First-principles data

| Formula | Symmetry | Method | Result |
|---|---|---|---|
| tetragonal VNi6Al | P4/mmm, no. 123 | DFT-r2SCAN | ρλ along the worst axis 52.1 ×10⁻¹⁶ Ω m² |
| hexagonal Pu5Pb4 | P63/mcm, no. 193 | DFT-r2SCAN | ρλ along the worst axis 70.6 ×10⁻¹⁶ Ω m²; spin polarization of the current -77 % |
| orthorhombic MgPdZnIn | Pmmm, no. 47 | DFT-r2SCAN | ρλ along the worst axis 11.3 ×10⁻¹⁶ Ω m² |
| monoclinic Sr5Al | C2/m, no. 12 | DFT-r2SCAN | ρλ along the worst axis 91.7 ×10⁻¹⁶ Ω m² |